Computed values

* monoclinic Ga2O3, Al_Ga-V_Ga associate, charge -1, spin 1, on the Ga site with 4 O at a mean 1.84 Å and the Ga site with 4 O at a mean 1.84 Å, about C2h symmetry, nucleus: Al with 6 O at 1.91 to 1.98 Å, part of the defect, 3.73 Å from the atom with the most spin: PBEsol on HSE06 geometries ²⁷Al CQ 5.62 MHz, integrated spin magnetization in the atom's Voronoi volume -0.001 electrons
* AlN, C_N-V_N associate, charge +3, spin 1/2, about Cs symmetry, nucleus: Al with 3 N at 1.87 to 1.88 Å and 1 C at 2.08 Å, 2.08 Å from the atom with the most spin, mean of 2 alike: HSE06 ²⁷Al CQ 9.30 MHz, quadrupolar asymmetry parameter ηQ 0.14, integrated spin magnetization in the atom's Voronoi volume 0.055 electrons, s-orbital spin population in the atom's PAW sphere 0.003 electrons, p contribution to the site's PAW-sphere spin magnetisation 0.024 electrons, d-projected spin magnetization within the atom's PAW sphere 0.011 electrons
* α-Al2O3, H_i-O_i associate, charge 0, spin 1/2, about C1 symmetry, nucleus: Al with 6 O at 1.80 to 2.24 Å, 1.8 Å from the atom with the most spin: r2SCAN on HSE06 geometries (remark: this charge is never the stable one) ²⁷Al CQ 7.72 MHz, integrated spin magnetization in the atom's Voronoi volume -0.005 electrons
* Si, Al_Si-Fe_i associate, charge 0, spin 3/2, about Cs symmetry, nucleus: Al with 4 Si at 2.38 to 2.49 Å and 1 Fe at 2.46 Å, part of the defect, 2.46 Å from the atom with the most spin: HSE06 ²⁷Al CQ -10.6 MHz, quadrupolar asymmetry parameter ηQ 0.16, integrated spin magnetization in the atom's Voronoi volume 0.040 electrons, s-orbital spin population in the atom's PAW sphere -0.001 electrons, p contribution to the site's PAW-sphere spin magnetisation 0.014 electrons, d-projected spin magnetization within the atom's PAW sphere -0.002 electrons
* monoclinic HfO2 [P21/c], Al on Hf's site next to N on O's site, charge +1, spin 1/2, on the O site with 3 Hf at a mean 2.08 Å, about C1 symmetry, nucleus: Al with 4 O at 1.86 to 1.89 Å and 1 N at 1.88 Å, part of the defect, 1.88 Å from the atom with the most spin: DD-PBE0 on HSE06 geometries (remark: this charge is never the stable one) ²⁷Al CQ -10.8 MHz, integrated spin magnetization in the atom's Voronoi volume -0.002 electrons